First-principles data

r2SCAN meta-GGA run on ordered Hf0.5Zr0.5O2 (P2_12_12, No. 18) finished: max. k_t² = 0.1 %, piezoelectric charge coefficient d33 along the direction of its maximum = 1.5 pC/N, maximum longitudinal piezoelectric constant e33 = 0.21 C m⁻², highest e31,f of a substrate-clamped film = 0.23 C m⁻², maximum piezoelectric voltage constant g33 = 6.9 mV m/N, largest ratio of the squared effective piezoelectric coefficient e31,f to the absolute permittivity = 0.2 GPa